DFT results

Crystal; System; Method; Remark; Result
bare Co(0001); ordered monolayer of the sulfonic acid C12H26O3S (R-SO3H → RSO3* + ½ H2, R = dodecyl), 3.17 molecules per nm², 1 per cell; optB88-vdW on rev-vdW-DF2 geometries; "this kind of calculation missed its lab check; such changes were mostly too negative; noisy by about 0.05 eV"; change in work function after coating (Δφ) -0.07 eV
pristine (110) facet of Mo; ordered monolayer of the thiol C10H5F17S (R-SH → RS* + ½ H2, R = 1H,1H,2H,2H-perfluorodecyl), molecular coverage 3.58 nm⁻², 1 per periodic cell; rev-vdW-DF2; "this kind of calculation missed its lab check; such changes were mostly too negative"; change in work function after coating (Δφ) -0.05 eV
bare Cu(100); ordered monolayer of the phosphonic acid C18H39O3P (R-PO(OH)2 → RPO3H* + ½ H2, R = octadecyl), 4.51 molecules per nm², 2 per cell; rev-vdW-DF2; "this kind of calculation missed its lab check; such changes were mostly too negative"; change in work function after coating (Δφ) -0.85 eV
pristine (110) facet of W; ordered monolayer of the phosphonic acid C12H27O3P (R-PO(OH)2 → RPO3* + H2, R = dodecyl), molecular coverage 3.54 nm⁻², 1 per periodic cell; rev-vdW-DF2; "this kind of calculation missed its lab check; such changes were mostly too negative"; change in work function after coating (Δφ) -1.64 eV
pristine (001) facet of monoclinic-phase HfO₂; ordered monolayer of the thiol C18H38S (R-SH → RS* + H*, R = octadecyl, H* on a surface anion), molecular coverage 3.79 nm⁻², 1 per periodic cell; r2SCAN+rVV10 on rev-vdW-DF2 geometries; "this kind of calculation missed its lab check; such changes were mostly too negative"; ΔWF upon coating (vacuum-level offset, band bending not included) -1.17 eV
Al₂O₃(0001) (α phase, clean surface); ordered monolayer of the phosphonic acid C2H7O3P (R-PO(OH)2 → RPO3H* + H*, R = ethyl, H* on a surface anion), molecular coverage 3.41 nm⁻², 2 per periodic cell; r2SCAN+rVV10 on rev-vdW-DF2 geometries; "this kind of calculation missed its lab check; such changes were mostly too negative; protons moved, so the layer isn't quite the equation's product; includes a rearrangement of the surface"; ΔWF upon coating (vacuum-level offset, band bending not included) -0.75 eV
pristine (111) facet of Au; ordered monolayer of the thiol C6HF5S (R-SH → RS* + ½ H2, R = pentafluorophenyl), molecular coverage 3.43 nm⁻², 2 per periodic cell; rev-vdW-DF2; "this kind of calculation missed its lab check; without the metal adatoms that real thiolates bind; such changes were mostly too negative; without the herringbone reconstruction"; change in work function after coating (Δφ) 0.14 eV
bare anatase TiO₂(101) slab; ordered monolayer of the sulfonic acid C4H10O3S (R-SO3H → RSO3* + H*, R = butyl, H* on a surface anion), molecular coverage 5.17 nm⁻², 2 per periodic cell; optB88-vdW on rev-vdW-DF2 geometries; "this kind of calculation missed its lab check; such changes were mostly too negative"; ΔWF upon coating (vacuum-level offset, band bending not included) -0.91 eV
bare TiN(100); ordered monolayer of the thiol C11H24S (R-SH → RS* + ½ H2, R = undecyl), 4.48 molecules per nm², 2 per cell; BEEF-vdW on rev-vdW-DF2 geometries; "this kind of calculation missed its lab check; such changes were mostly too negative"; change in work function after coating (Δφ) 1.02 eV
(0001) plane of low quartz (α-SiO₂) with a silanol number of 9.7 OH/nm² (all geminal); ordered monolayer of the silanetriol C12H28O3Si (O-H* + R-Si(OH)3 → O-Si(OH)2R* + H2O, R = dodecyl), molecular coverage 3.25 nm⁻², 2 per periodic cell; BEEF-vdW on rev-vdW-DF2 geometries; "this kind of calculation missed its lab check; such changes were mostly too negative; the silanes aren't cross-linked"; ΔWF upon coating (vacuum-level offset, band bending not included) 0.31 eV